Computed values

crystal & system & functional & remark & result \\
\hline
antipolar orthorhombic Pbca ZrO$_{2}$ with a barium cation fraction of 3.12% and a compensating oxygen-vacancy concentration of 1.56% of O sites & lattice-matched to the polar phase's (001) plane under +1% biaxial strain, own minimum-energy orientation, cation disorder from a single Zr$_{31}$BaO$_{63}$ SQS & LDA & not checked against measurements & shortest edge of the pseudocubic cell 4.959 Å; middle edge of the pseudocubic cell 5.067 Å; longest edge of the pseudocubic cell 5.284 Å \\
TiBr$_{4}$/anatase TiO$_{2}$(101) adsorption system with a bare substrate & molecular adsorption, coverage 0.86 nm⁻² & r²SCAN+rVV10 & not checked against measurements & adsorption energy (negative if bound) -1.76 eV \\